tetragonal Ti₂CN in P4/mmm
functional: revPBE
remark: doubtful: it includes the strain energy of another functional's geometry
TiC–TiN mixing energy (Fm3̄m endmembers as reference): -38.02 meV/atom